Mo2BSi in P6_3/mmc, keeping the Mo2BGe lattice; SG4; density of states within about 0.2 eV of the Fermi level: 0.518 states/eV per atom
WC-type ZrSe in P-6m2; vdW-DF; density of states within about 0.2 eV of the Fermi level: 0.107 states/eV per atom